Simulation summary

Compound & Symmetry & System & Functional & Remark & Result \\
\hline
ZnCuGe & F-43m & - & DFT (LDA) & - & density of states within about 0.2 eV of the Fermi level 0.311 states/eV per atom; mean Fermi velocity 10.91 10⁵ m/s \\
ScZn3 & P63/mmc & - & MS2 & - & density of states within about 0.2 eV of the Fermi level 0.456 states/eV per atom \\
AlPt2 & Fm-3m & - & DFT-r2SCAN & - & density of states within about 0.2 eV of the Fermi level 0.306 states/eV per atom; mean Fermi velocity 10.04 10⁵ m/s; Drude plasma energy (mean over directions) 7.733 eV; resistivity times mean free path, ρλ (mean over directions) 9.624 10⁻¹⁶ Ω m² \\
3R-niobium disulfide & R3m & -0.5% biaxial strain in the (0001) plane & GFN1-xTB (tight binding) & doubtful: it relaxed to a cell whose proportions differ from the given one's by over 8% & density of states within about 0.2 eV of the Fermi level 1.385 states/eV per atom; mean Fermi velocity 1.175 10⁵ m/s; energy relative to the unstrained cell 0.104 meV/atom; mean in-plane stress, positive in tension -0.703 GPa \\